Simulation summary

formula  space group  case  theory  remark  result
indium gallium zinc oxide  R3m  W at the Zn position (W_Zn), at the defect's most favorable μ limit  r2SCAN with HSE06 band edges  further charges may be stable  energy of formation for net charge +4 with the electron chemical potential at the VBM -8.76 eV; energy of formation for net charge +3 with the electron chemical potential at the VBM -6.52 eV
Al5C3N  P63mc  C antisite on the N site (C_N), at the defect's most favorable μ limit  r2SCAN with HSE06 band edges  -  energy of formation for net charge 0 with the electron chemical potential at the VBM 0.66 eV; energy of formation for net charge -1 with the electron chemical potential at the VBM 0.81 eV
MgLa6Ge2S14  P3  n-type conduction  HSE06 + spin-orbit coupling  -  Seebeck coefficient (1e+21 cm⁻³ doping, 600 K) -66 μV K⁻¹
SnS (100) on HfPdSn (110)  -  -  r2SCAN+rVV10 with HSE06 band edges  this method missed its lab check  conduction band discontinuity ΔEc (positive if higher in SnS) 0.22 eV